First-principles data

Sr2Pd2Ga (space group C2/c); r²SCAN; color coordinate L* 81; redness (a*) -2; CIE b* 10; CIELAB chroma 10
Ga6Al (space group No. 125); r²SCAN; color coordinate L* 94; redness (a*) 0.00; CIE b* 0.00; CIELAB chroma 0.00
BaMg2Ga4Al (space group R-3m); r²SCAN; color coordinate L* 89; redness (a*) -1; CIE b* 1; CIELAB chroma 1
Mg2ZnGa2 (space group No. 38); r²SCAN; color coordinate L* 92; redness (a*) 0.00; CIE b* 0.00; CIELAB chroma 0.00